DFT results

Formula & Case & Theory & Remark & Result \\
\hline
decomposition step of surface-bound cyclic CH(SiI3)CHCHCHCH to cyclic CH(SiI2)CHCHCHCH plus adsorbed I on Co/Si-terminated CoSi(100) & - & r2SCAN+rVV10//rev-vdW-DF2 & the same calculation in rev-vdW-DF2 missed its lab check; the barrier may be too low, as DFT didn't follow the whole path; the slab's lower magnetic state isn't used & activation barrier from the adsorbed reactant 0.34 eV; energy of the transition state relative to the gas-phase reactant -2.20 eV \\
formation of Al(N(CH3)2)Cl* and N(CH3)2* from Al(N(CH3)2)2Cl* on the Al-terminated (110) facet of γ-phase TiAl & - & r2SCAN+rVV10//rev-vdW-DF2 & the same calculation in rev-vdW-DF2 missed its lab check; the slab's lower magnetic state isn't used & activation barrier from the adsorbed reactant 0.90 eV; energy of the transition state relative to the gas-phase reactant -2.14 eV \\
formation of Mo(NH2)* and H2O* from Mo(H2O)(NH2)* on the Mo/N-terminated (001) facet of β-phase Mo2N & - & optB88-vdW//rev-vdW-DF2 & the same calculation in rev-vdW-DF2 missed its lab check; the saddle is mainly another motion than the bond's breaking & activation barrier from the adsorbed reactant 0.74 eV \\
surface decomposition of MoOBr2* to MoBr2* + O* on the Si termination of tetragonal-phase MoSi2(112) & - & RPBE//rev-vdW-DF2 & - & activation barrier from the adsorbed reactant 0.27 eV \\
reaction RuCp2* → Ru(cyclo[CCHCHCHCH])(Cp)* + H* on Ru(0001) precovered with 5.0 O per nm² & periodic surface cell of 1.59 square nanometres & optB88-vdW//rev-vdW-DF2 & the same calculation in rev-vdW-DF2 missed its lab check on clean surfaces' barriers & activation barrier from the adsorbed reactant 0.45 eV; energy of the transition state less that on the clean surface, both relative to the gas 0.11 eV \\
CCN(a) → CN(a) + C(a), RhAl(110), Al/Rh termination & - & r2SCAN+rVV10//rev-vdW-DF2 & the same calculation in rev-vdW-DF2 missed its lab check; the surface itself rearranges; a lower path, on which other bonds change too, may exist & activation barrier from the adsorbed reactant 1.88 eV \\
reaction SiH3OC(CH3)(CHC(CH3)(O))* → SiH2OC(CH3)(CHC(CH3)(O))* + H* on Sc/Si-terminated ScSi(010) (axes c < a < b) & - & rev-vdW-DF2 & this method missed its lab check; the program warned about an electronic state; a lower, chelated state may have been missed; it probably has a faster way to split & activation barrier from the adsorbed reactant 0.46 eV \\
AlH3Cl* dissociation to AlH3* + Cl* on the IrAl(110) surface exposing both Al and Ir & - & rev-vdW-DF2 & this method missed its lab check; a bond is so stretched that an adsorbate may be little more than its pieces & activation barrier from the adsorbed reactant 0.72 eV \\
the reaction CHOH* → CH* + OH* on Si-terminated CoSi2(111) & - & optB88-vdW//rev-vdW-DF2 & the same calculation in rev-vdW-DF2 missed its lab check & activation barrier from the adsorbed reactant 0.43 eV \\
NH2NH(a) → NH2N(a) + H(a) on the Ir(111) facet & - & RPBE//rev-vdW-DF2 & - & activation barrier from the adsorbed reactant 1.24 eV \\
the reaction MoCl* → Mo* + Cl* on Mo(110) & - & optB88-vdW//rev-vdW-DF2 & the same calculation in rev-vdW-DF2 missed its lab check & activation barrier from the adsorbed reactant 0.09 eV \\
CH2NH2* fragmentation step giving CH2* + NH2* on an W(110) slab & - & r2SCAN+rVV10//rev-vdW-DF2 & the same calculation in rev-vdW-DF2 missed its lab check & activation barrier from the adsorbed reactant 0.78 eV \\
surface decomposition of COOH* to CO2* + H* on the Si termination of tetragonal-phase WSi2(112) & - & rev-vdW-DF2 & this method missed its lab check & activation barrier from the adsorbed reactant 0.16 eV \\
decomposition SiH4* → SiH3* + H* over Si-terminated PtSi(011), indexed with b < a < c & - & optB88-vdW//rev-vdW-DF2 & the same calculation in rev-vdW-DF2 missed its lab check & activation barrier from the adsorbed reactant 0.49 eV; energy of the transition state relative to the gas-phase reactant 0.21 eV \\
the reaction AlH2(N(CH3)3)* → AlH(N(CH3)3)* + H* on Al/Sc-terminated Al3Sc(111) & - & rev-vdW-DF2 & this method missed its lab check & activation barrier from the adsorbed reactant 0.39 eV \\
elementary step SiCl3I* → SiCl3* + I* on the Si-terminated (210) surface of HfSi (cell with b < c < a) & - & RPBE//rev-vdW-DF2 & an adsorbate has partly split; the barrier may be too low, as DFT didn't follow the whole path; it probably has a faster way to split & activation barrier from the adsorbed reactant 0.14 eV \\
dissociation of surface-bound cyclo[CH2CH2CH2CH2CH2] into cyclo[CH2CH2CH2CH2CH]* and H* on NiSi2(111) terminated by Si & - & rev-vdW-DF2 & this method missed its lab check & activation barrier from the adsorbed reactant 1.41 eV; energy of the transition state relative to the gas-phase reactant 1.01 eV \\
reaction AlH3(N(CH3)3)* → AlH3* + N(CH3)3* on Al/Ni-terminated NiAl(110) precovered with 2.4 acac per nm² & 1.64 nm² cell, acac: acetylacetonate & rev-vdW-DF2 & this method missed its lab check on clean surfaces' barriers & activation barrier from the adsorbed reactant 0.49 eV; energy of the transition state relative to the gas-phase reactant -1.30 eV \\
splitting of chemisorbed AlH2Cl into adsorbed AlHCl and a hydrogen adatom on Al-terminated Al3Ti(110) & - & RPBE//rev-vdW-DF2 & - & activation barrier from the adsorbed reactant 0.40 eV; energy of the transition state relative to the gas-phase reactant -1.03 eV \\
splitting of chemisorbed Al(CH3)3Cl into adsorbed Al(CH3)3 and a chlorine adatom on Al-terminated Al3Ta(110) & - & rev-vdW-DF2 & this method missed its lab check; only an estimate, as no saddle converged & activation barrier from the adsorbed reactant 0.35 eV \\
the reaction RhCp(CO)2* → RhCp(CO)* + CO* on Rh(111) precovered with 5.1 O per nm² & 1.57 nm² cell & RPBE//rev-vdW-DF2 & the saddle has no imaginary mode on a rigid slab & activation barrier from the adsorbed reactant 0.04 eV; energy of the transition state relative to the gas-phase reactant -0.73 eV; energy of the transition state less that on the clean surface, both relative to the gas 0.66 eV \\
CH3C(CH)OH(a) → CH2C(CH)OH(a) + H(a) on the Cu(111) facet & - & RPBE//rev-vdW-DF2 & - & activation barrier from the adsorbed reactant 1.65 eV \\
the reaction C2H4* → 2 CH2* on Si-terminated ZrSi2(021) (axes c < a < b) & - & r2SCAN+rVV10//rev-vdW-DF2 & the same calculation in rev-vdW-DF2 missed its lab check & activation barrier from the adsorbed reactant 0.77 eV; energy of the transition state relative to the gas-phase reactant -0.68 eV \\
CNH2(ads) → CNH(ads) + H(ads) on Ni-terminated δ-Ni2Si(100) (axes b < a < c) & - & RPBE//rev-vdW-DF2 & - & activation barrier from the adsorbed reactant 0.95 eV \\
formation of CHOH* and an adsorbed hydrogen atom from CH2OH* on silicon-terminated C49-type TiSi2(021) (Miller indices for a < c < b) & - & r2SCAN+rVV10//rev-vdW-DF2 & the same calculation in rev-vdW-DF2 missed its lab check & activation barrier from the adsorbed reactant 1.11 eV \\
Ta(NH2)Cl2_ads → Ta(HCl)(NH)Cl_ads on TaN(10-11) (ε phase, N surface termination) & - & RPBE//rev-vdW-DF2 & - & activation barrier from the adsorbed reactant 2.65 eV \\
splitting of chemisorbed MoI4 into adsorbed MoI3 and an iodine adatom on Si-terminated Mo3Si(110) & - & optB88-vdW//rev-vdW-DF2 & the same calculation in rev-vdW-DF2 missed its lab check; it probably has a faster way to split & activation barrier from the adsorbed reactant 0.27 eV; energy of the transition state relative to the gas-phase reactant -3.67 eV \\
SiHOC(CH3)(CHC(CH3)(O))* → SiOC(CH3)(CHC(CH3)(O))* + H* on the Si-terminated (011) surface of MnP-type RhSi (b < a < c) & - & r2SCAN+rVV10//rev-vdW-DF2 & the same calculation in rev-vdW-DF2 missed its lab check & activation barrier from the adsorbed reactant 0.96 eV \\
the reaction SiClN(C(CH3)(NCH(CH3)2))(CH(CH3)2)* → SiN(C(CH3)(NCH(CH3)2))(CH(CH3)2)* + Cl* on Ni/Si-terminated NiSi(111) & - & optB88-vdW//rev-vdW-DF2 & the same calculation in rev-vdW-DF2 missed its lab check; the surface itself rearranges & activation barrier from the adsorbed reactant 0.33 eV \\
the reaction Ru(cyclo[CCHCHCHCHCH])(chd)* → Ru(chd)* + cyclo[CCHCHCHCHCH]* on Al-terminated RuAl(100) & chd: 1,3-cyclohexadiene & r2SCAN+rVV10//rev-vdW-DF2 & the same calculation in rev-vdW-DF2 missed its lab check; the saddle has no imaginary mode on a rigid slab & activation barrier from the adsorbed reactant 1.04 eV \\
elementary step CH2* → CH* + H* on the Ru/Si-terminated (110) surface of RuSi in the CsCl structure type & - & optB88-vdW//rev-vdW-DF2 & the same calculation in rev-vdW-DF2 missed its lab check & activation barrier from the adsorbed reactant 0.27 eV \\
reaction Cu(acac)2* → Cu(acac)* + acac* on Al-terminated θ-CuAl2(001) precovered with 15.9 Al per nm² & 1.83 nm² cell, acac: acetylacetonate & RPBE//rev-vdW-DF2 & a bond is so stretched that an adsorbate may be little more than its pieces; an adsorbed state may be short-lived; it may split as it lands; the saddle is mainly another motion than the bond's breaking & activation barrier from the adsorbed reactant 0.02 eV \\